First-principles data

r2SCAN with HSE06's shift predicts that In–Hf–O glass (34.4 at.% In, 4.7 at.% Hf and 60.9 at.% O) (remark: a learned potential made the glass) has a refractive index at 633 nm of 2.112.
DFT (r2SCAN) gives Si–Mg–O–N glass (33.7 at.% Si, 3.7 at.% Mg, 45.7 at.% O and 16.9 at.% N) (remark: a learned potential made the glass) a formation energy of -2.329 eV per atom.